DFT results

* H-covered AlN(0001), neutral P atom on N's site, H on three top atoms in four, 1.00 nm² cell: r2SCAN+rVV10 (remark: includes a rearrangement of the surface; charges from the smooth valence density) Bader charge of the P atom (in the second atomic layer) -2.15 e
* wurtzite zinc(II) oxide, P-on-O substitution (PO): DFT-r2SCAN Bader charge of the P atom (defect charge +5) 3.88 e, Bader charge of the P atom (defect charge +3) 2.52 e
* adsorbate-free GaAs(110) at an in-plane lattice strain of +3.0%, neutral P atom on As's site, 1.44 nm² cell: r2SCAN+rVV10 Bader charge of the P atom (in the top atomic layer) -0.80 e, Bader charge of the P atom (in the second atomic layer) -0.90 e, Bader charge of the P atom (in the third atomic layer) -0.89 e, Bader charge of the P atom (in the fourth atomic layer) -0.89 e, Bader charge of the P atom (in the sixth atomic layer) -0.89 e